At the GFN1-xTB (tight binding) level, In2PAs in P1 shows a volume of 27 Å^3/atom.
According to DFT (PBE), Ge₅C₃ in P-43m has a volume of 15 Å^3/atom.